DFT results

According to DFT-r2SCAN, Na4LiAgBi2 (P-6m2, No. 187) has a ρ_calc of 4.79 g cm⁻³, an E_hull (compound itself excluded from the hull) of 14 meV/atom, an energy of cohesion of 2.11 eV/atom and an electronic DOS g(EF) of 0.01 per eV per atom. At the r2SCAN+rVV10 level, CuSnNbS5 (P21/m) shows a ρ_calc of 4.34 g cm⁻³, an E_hull (compound itself excluded from the hull) of 43 meV/atom and an energy of cohesion of 4.43 eV/atom. In experiments on ReO3 (Pm-3m), the density is 7.43 g/cm³. According to DFT-r2SCAN, ReO3 (P6/mmm, No. 191) has a ρ_calc of 6.74 g cm⁻³, an E_hull (compound itself excluded from the hull) of 71 meV/atom, an energy of cohesion of 5.71 eV/atom and an electronic DOS g(EF) of 0.45 per eV per atom. At the DFT-r2SCAN level, LaRh3B2 (P6/mmm) shows a ρ_calc of 9.52 g cm⁻³, an E_hull (compound itself excluded from the hull) of 20 meV/atom, an energy of cohesion of 6.16 eV/atom and an electronic DOS g(EF) of 0.48 per eV per atom. At the r2SCAN+rVV10 level, Zr2CCl2 (R-3m) shows a ρ_calc of 4.81 g cm⁻³, an energy of cohesion of 6.25 eV/atom and an electronic DOS g(EF) of 0.282 per eV per atom. At the r2SCAN+rVV10 level, Na2TeO3 (P21/c, No. 14) shows a ρ_calc of 4.37 g cm⁻³ and an energy of cohesion of 3.89 eV/atom. At the DFT-r2SCAN level, Sr2Pd2Zn (Immm, No. 71) shows a ρ_calc of 6.27 g cm⁻³, an E_hull (compound itself excluded from the hull) of -10 meV/atom, an energy of cohesion of 3.26 eV/atom and an electronic DOS g(EF) of 0.47 per eV per atom. According to DFT-r2SCAN, K2SiAs2 (Ibam, No. 72) has a ρ_calc of 2.87 g cm⁻³, an E_hull (compound itself excluded from the hull) of -90 meV/atom and an energy of cohesion of 3.01 eV/atom. At the DFT-PBEsol level, Ti3In4 (P4/mbm, No. 127) shows a ρ_calc of 7.04 g cm⁻³ and an electronic DOS g(EF) of 1.00 per eV per atom. According to r2SCAN+rVV10, LiBTe2 (I-42d, No. 122) has a ρ_calc of 4.89 g cm⁻³, an E_hull (compound itself excluded from the hull) of 176 meV/atom and an energy of cohesion of 3.50 eV/atom. According to r2SCAN+rVV10, Hg4Cl3 (C2/m, No. 12) has a ρ_calc of 8.13 g cm⁻³, an E_hull (compound itself excluded from the hull) of 16 meV/atom and an energy of cohesion of 1.60 eV/atom. According to rev-vdW-DF2, Hg2Cd (I4/mmm, No. 139) has a ρ_calc of 11.93 g cm⁻³, an E_hull (compound itself excluded from the hull) of 17 meV/atom and an electronic DOS g(EF) of 0.29 per eV per atom. At the DFT-r2SCAN level, CsCo2TaSe6 (Cm, No. 8) (non-spin-polarized) shows a ρ_calc of 5.39 g cm⁻³ and an energy of cohesion of 4.06 eV/atom. According to DFT-r2SCAN, MgHg2ZnS4 (Pc, No. 7) has a ρ_calc of 5.50 g cm⁻³, an E_hull (compound itself excluded from the hull) of 30 meV/atom and an energy of cohesion of 2.75 eV/atom. At the DFT-r2SCAN level, Sr2ZnWN4 (P21/m, No. 11) shows a ρ_calc of 6.67 g cm⁻³ and an energy of cohesion of 5.00 eV/atom. At the DFT-r2SCAN level, Ti2Os3Sb2 (R3m, No. 160) shows a ρ_calc of 12.65 g cm⁻³, an E_hull (compound itself excluded from the hull) of 131 meV/atom and an energy of cohesion of 5.90 eV/atom.